Computed values

[LDA] Zr₂PtSi₂ (space group P4/mbm), (100) surface, d_slab = 6.3 Å: valence band maximum below the vacuum level = 4.03 eV
[r²SCAN] Mo₃Cr₂N₅ (space group P6̄m2), neutral missing nitrogen atom (V_N) (next to 6 Cr), 40-atom simulation cell: mean outward relaxation of the nearest neighbours around the defect = 0.038 Å, maximum host-atom displacement Δr_max = 0.174 Å
[GGA-PBEsol] LaFeSi₂ (space group Cmcm), arsenic on the silicon site (As_Si) (5-fold site), 1-in-16 replacement: N(E) within ~0.4 eV of EF = 0.609 states/eV per atom
[MS-PBEl] pyrite platinum pernitride, fluorine on the nitrogen site (F_N), 1-in-16 replacement (remark: doubtful: the moment doesn't fit the electron count, so bands are partly filled on this k-mesh): total magnetic moment per cell = 1.123 Bohr magnetons, largest local magnetic moment (spin contribution) = 0.581 Bohr magnetons
[HSE] Sc₂NiAs (space group Amm2), (010) surface, d_slab = 3.7 Å (remark: doubtful: it includes the strain energy of another functional's geometry): specific surface energy = 1.58 J/m²
[GGA-PBEsol] Ti₂NbMoC₄ (space group R3̄m): frequency of the lowest Γ-point optical mode (negative values denote imaginary frequencies) = 122.5 cm^-1
[r²SCAN] Sr4Pt3P (space group Pmm2), Hf substituting for Sr (next to 4 P and 3 Pt), 1 in 16: N(E) within ~0.4 eV of EF = 0.362 states/eV per atom
[BEEF-vdW] AuBiAs (space group P2₁3), (001) surface, d_slab = 6.6 Å (remark: doubtful: it includes the strain energy of another functional's geometry): specific surface energy = 0.35 J/m²